{"formula": "Y3MnAl3Si2", "sg": "P-62m", "xc": "optPBE-vdW", "energy of formation [eV per atom]": -0.63}
{"formula": "Mo4SiGe", "sg": "Pmc2_1", "xc": "DFT (r2SCAN)", "density of states within about 0.4 eV of the Fermi level [states/eV per atom]": 0.752, "shear modulus (Hill average) [GPa]": 58.92, "Young's modulus (Hill average) [GPa]": 162.1, "Poisson's ratio (Hill average)": 0.375, "longitudinal speed of sound in a polycrystal [km/s]": 5.738, "transverse speed of sound in a polycrystal [km/s]": 2.563}
{"formula": "SnNi4S4", "sg": "I-42m", "xc": "TASK", "density of states within about 0.2 eV of the Fermi level [states/eV per atom]": 0.703}
{"formula": "TiPt2Al5", "sg": "I4/mmm", "xc": "hybrid DFT (HSE06)", "density of states within about 0.2 eV of the Fermi level [states/eV per atom]": 0.263}
{"formula": "ScTiNb2Si2", "sg": "Ima2", "xc": "SevenNet-0 (machine-learned potential)", "remark": "doubtful: it relaxed to a cell whose proportions differ from the given one's by over 8%", "energy of formation [eV per atom]": -0.62}
{"formula": "TaNb2Mo8", "sg": "C2/m", "case": "+2% biaxial strain in the (001) plane, other dimensions held", "xc": "hybrid DFT (HSE06)", "calculated band gap [eV]": 0.00}
{"formula": "Zn2P2O7", "sg": "P2_1/c", "xc": "DFT (PBEsol)", "remark": "doubtful", "hole mass (harmonic mean over directions) [m_e]": 1.894}
{"formula": "TaNbAu8", "sg": "P4/m", "xc": "DFT (PBEsol)", "volume [Å³ per atom]": 17.1}
{"formula": "CaCu3PdZn2", "sg": "Fmm2", "case": "-0.8% biaxial strain parallel to (001)", "xc": "DFT (r2SCAN)", "longest distance from Pd to its first shell of neighbours [Å]": 3.039, "strain normal to the (001) plane [%]": 0.740}
{"formula": "W3Au", "sg": "Pm-3n", "case": "+1.6% uniaxial strain along [111], other dimensions held", "xc": "HISS", "calculated band gap [eV]": 0.00}
{"formula": "Mn6ZnSiN2", "sg": "P4/mmm", "xc": "hybrid DFT (HSE06)", "largest spin moment on one atom [μB]": 3.567}
{"formula": "PtF4", "sg": "I41md", "case": "+1.5% uniaxial strain along [110], other dimensions held", "xc": "BEEF-vdW", "remark": "doubtful: the cell may not be fully relaxed", "mean electron mass [electron masses]": 4.14}
{"formula": "ZrIrGa5", "sg": "P4/mmm", "case": "+2% biaxial strain in the (001) plane, other dimensions held", "xc": "DFT (r2SCAN)", "mean distance to the nearest neighbour [Å]": 2.656, "shortest distance from Ir to its first shell of neighbours [Å]": 2.548, "longest distance from Ir to its first shell of neighbours [Å]": 2.548}
{"formula": "ScCu2Al3", "sg": "P6/mmm", "xc": "RPA@r²SCAN", "remark": "doubtful: it includes the strain energy of another functional's geometry", "energy of formation [eV per atom]": -0.33}
{"formula": "HfTaC2", "sg": "R-3m", "case": "-1% biaxial strain parallel to (10-10)", "xc": "rev-vdW-DF2", "volume [Å³ per atom]": 11.4}
{"formula": "Nb5C4N", "sg": "R-3m", "xc": "r²SCAN+SOC", "volume [Å³ per atom]": 11.2}
{"formula": "Mg2Sc2S3Te2", "sg": "P-3m1", "xc": "rev-vdW-DF2", "remark": "without LO-TO splitting", "top optical phonon [cm⁻¹]": 458}
{"formula": "CdAl2O4", "sg": "P21/m", "case": "+2% biaxial strain in the (001) plane", "xc": "DFT (r2SCAN)", "volume [Å³ per atom]": 10.5}
{"formula": "Cr2N", "sg": "Pbcn", "xc": "hybrid DFT (HSE06)", "calculated band gap [eV]": 0.00, "observed": "Cr2N (P-31m): band gap 0 eV (metallic, no gap)"}
{"formula": "CTe2", "sg": "Pbcn", "case": "-2.4% biaxial strain parallel to (001)", "xc": "HSE06+D3", "longest distance from Te to its first shell of neighbours [Å]": 1.896}
{"formula": "Fe2Pd2Ni5", "sg": "C2/m", "case": "+3% biaxial strain parallel to (010)", "xc": "DFT (PBEsol)", "volume [Å³ per atom]": 11.8}
{"formula": "VAl4", "sg": "Im-3m", "xc": "SCAN", "net moment [μB per atom]": 0.19}
{"formula": "TaMo2Se6", "sg": "Cm", "case": "-2.4% biaxial strain in the (001) plane, other dimensions held", "xc": "r²SCAN+D3(BJ)", "mean distance to the nearest neighbour [Å]": 2.521, "shortest distance from Se to its first shell of neighbours [Å]": 2.500, "longest distance from Se to its first shell of neighbours [Å]": 2.561}
{"formula": "ZnAl2O4 spinel", "sg": "Fd-3m", "case": "+4.5% shear strain between [001] and [110]", "xc": "QSGW", "calculated smallest direct gap [eV]": 7.763}